{"formula": "orthorhombic NbZr₂ScC₄", "sg": "Imma, no. 74", "xc": "DFT-PBEsol", "formation energy [eV per atom]": -0.78}
{"formula": "trigonal Ac₂NOCl", "sg": "P3m1, no. 156", "case": "neutral missing Ac atom (next to 1 N and 3 O), supercell of 30 atoms", "xc": "DFT-r2SCAN", "average outward relaxation of the first-neighbor shell around the defect [Å]": 0.475, "largest displacement magnitude among host-lattice atoms [Å]": 0.482}
{"formula": "tetragonal Cr₄V₅", "sg": "I4/mmm, no. 139", "case": "(110) surface, slab thickness = 6.1 Å", "xc": "HSEsol", "vacuum work function [eV]": 5.04}
{"formula": "monoclinic TiZr₃Cd₈O₁₆", "sg": "P2, no. 3", "xc": "DFT (LDA)", "remark": "doubtful: it includes the strain energy of another functional's geometry", "formation energy [eV per atom]": -2.25}
{"formula": "orthorhombic Pt₅Ta", "sg": "Cmmm, no. 65", "case": "(100) surface, slab thickness = 9.8 Å", "xc": "r2SCAN+SOC", "remark": "doubtful: it includes the strain energy of another functional's geometry", "surface energy [J/m^2]": 2.38}
{"formula": "orthorhombic Sn₃PdLa₄", "sg": "Pmm2, no. 25", "case": "neutral Sn on the La site (next to 2 La, 2 Pd and 5 Sn), supercell of 32 atoms", "xc": "DFT-r2SCAN", "near-Fermi-level density of states (DOS, window half-width ≈ 0.4 eV) [states/eV per atom]": 0.786}
{"formula": "monoclinic ZnSiP₂", "sg": "C2, no. 5", "xc": "DFT-r2SCAN", "Debye temperature derived from elastic moduli [K]": 514.7, "expt.": "ZnSiP2 (chalcopyrite, I-42d): Debye temperature 445 K (calorimetric, 0 K value, low-temperature specific heat)"}
{"formula": "orthorhombic Al₃Ag₅Sr₂", "sg": "C222, no. 21", "xc": "DFT-PBEsol", "near-Fermi-level density of states (DOS, window half-width ≈ 0.4 eV) [states/eV per atom]": 0.359}
{"formula": "orthorhombic CdSe", "sg": "Pmmn, no. 59", "case": "(100) surface, slab thickness = 10.8 Å", "xc": "HISS", "remark": "doubtful: it includes the strain energy of another functional's geometry", "surface energy [J/m^2]": 0.32}
{"formula": "rhombohedral CuNiLa₂O₆", "sg": "R3̄, no. 148", "case": "(112̄0) surface, slab thickness = 10.9 Å", "xc": "DFT-PBEsol", "vacuum work function [eV]": 5.74}
{"formula": "hexagonal AlYSi", "sg": "P6̄2m, no. 189", "case": "(101̄0) surface, slab thickness = 6.0 Å", "xc": "DFT-HSE06", "near-Fermi-level density of states (DOS, window half-width ≈ 0.2 eV) [states/eV per atom]": 0.297}
{"formula": "rhombohedral Ga₄Mn₃", "sg": "R3̄m, no. 166", "case": "(0001) surface, slab thickness = 13.0 Å", "xc": "DFT-PBEsol", "near-Fermi-level density of states (DOS, window half-width ≈ 0.2 eV) [states/eV per atom]": 0.589, "spin polarization near the Fermi level [%]": -44.88, "largest local magnetic moment (spin contribution) [μB]": 2.697}